Q: What does r2SCAN give for SmMg₃Tl₂ in C2/m?
A: The enthalpy of formation is -0.28 eV per atom.